Computed values

r2SCAN+rVV10 predicts that a free-standing (110)-cut membrane of rutile-structured GeO2 (P42/mnm) comprising 8 cationic layers (bare) (remark: not checked against measurements) has a ⟨dM–O⟩ for surface μ_2-O of 1.79 Å, an average Bader charge of surface O_2c of -1.21 e, a ⟨dM–O⟩ for surface μ_3-O of 1.91 Å and an average Bader charge of surface O_3c of -1.26 e.
r2SCAN+rVV10 predicts that a free-standing (011) slab of polar orthorhombic (Pca21) ZrO2 with 12 cation layers (polar axis c, with 3 H2O taken up on each face and 1 × (H⁺ taken off on the positive face and H⁺ added on the negative face) per 38 Å² cell) (remark: not checked against measurements) has a ⟨M–O⟩ bond length of 2-coordinated O at the positive polar (P⁺) termination of 2.01 Å and an average Bader charge of 2-fold coordinated O on the positive polar surface of -1.28 e.
r2SCAN+rVV10 gives a free-standing (110) film of 10 cation layers cut from rock salt (Fm-3m) GaN (2×2 cell, with 5 H2O taken up on each face per 50 Å² cell) (remark: not checked against measurements) a ⟨dM–O⟩ for surface μ_2-O of 1.82 Å, an average Bader charge of surface O_2c of -1.29 e, a ⟨dM–O⟩ for surface μ_3-O of 1.95 Å, an average Bader charge of surface O_3c of -1.31 e, a ⟨dM–O⟩ for surface μ_4-O of 2.03 Å and an average Bader charge of surface O_4c of -1.33 e.
r2SCAN+rVV10 gives a free-standing (100) slab of polar orthorhombic (Pca21) Hf0.5Zr0.5O2 with 3 cation layers (polar axis c, Hf and Zr in alternate planes, bare) (remark: not checked against measurements; it may have no barrier to the lower form; only metastable) a ⟨M–O⟩ bond length of 2-coordinated O at the positive polar (P⁺) termination of 2.02 Å, an average Bader charge of 2-fold coordinated O on the positive polar surface of -1.27 e, a ⟨M–O⟩ bond length of 3-coordinated O at the positive polar (P⁺) termination of 2.09 Å and an average Bader charge of 3-fold coordinated O on the positive polar surface of -1.33 e.